Calculated properties

1. hydroxylated anatase TiO2(001), OH_t density = 4.7 nm⁻² (t = terminal), reaction O-TiCl3* + H2O → O-TiCl2(OH)* + HCl (co-reactant's ligand exchange; following O-H* + TiCl4 → O-TiCl3* + HCl; the grafted Ti is bonded to one O and one OH of the surface), 1.28 nm² cell: rev-vdW-DF2//r²SCAN+rVV10 (remark: not checked against measurements; other bonds change too) energy of the separated products relative to the separated reactants -0.15 eV